Compound & Symmetry & Functional & Calculated least direct gap [eV] \\
\hline
CsLiFe2Cl8 & No. 12 & HSE06 & 3.59 \\